PET-OMat-S (machine-learned potential) gives the neutral V$_{Ga}$ defect in ordered Ga$_{0.5}$Al$_{0.5}$P in P-4m2, tetragonal (32-site supercell, all Δμ = 0 relative to the elemental phases) an energy of formation of 4.47 eV.
DFT-LDA predicts that the neutral Bi$_{Te}$ defect in Bi$_4$Te$_2$Se in R-3m, rhombohedral (28-site supercell, all Δμ = 0 relative to the elemental phases) (remark: doubtful: it includes the strain energy of another functional's geometry) has an energy of formation of 0.59 eV.
DFT-LDA predicts that the neutral Se$_{Pb}$ defect in rock salt PbSe in Fm-3m, cubic (Pb-rich limit, 32-atom supercell) has an energy of formation of 3.30 eV.
DFT-LDA gives the neutral V$_{Si}$ defect (site 2 of 6) in Si$_6$Ge$_5$Sn in P3m1, trigonal (36-site supercell, all Δμ = 0 relative to the elemental phases) (remark: doubtful: it includes the strain energy of another functional's geometry) an energy of formation of 0.27 eV.
GGA-PBEsol gives the neutral V$_{O}$ defect (site 5 of 8) in ordered Hf$_{0.25}$Ti$_{0.75}$O$_2$ in Pm, monoclinic (24-site supercell, all Δμ = 0 relative to the elemental phases) (remark: doubtful) an energy of formation of 5.96 eV.
GGA-PBEsol gives the neutral V$_{Ba}$ defect in MgCu2-type BaPd$_2$ (Ba-rich limit, 24-atom supercell) an energy of formation of 2.04 eV.
GGA-PBE predicts that a neutral O vacancy (site 2 of 2) in InGa3O6 in R3 (40-atom cell, from the pure elements) has an energy of formation of 3.74 eV.
PBE+D3(BJ) gives the neutral V$_{S}$ defect (site 3 of 3) in PdTa$_2$S$_3$Se$_3$ in Cm, monoclinic (27-site supercell, all Δμ = 0 relative to the elemental phases) an energy of formation of 2.64 eV.